Simulation summary

Formula & Symmetry & Theory & Calculated band gap [eV] \\
\hline
rhombohedral MgLu2SiO6 & #148 & r2SCAN50+SOC & 10.5 \\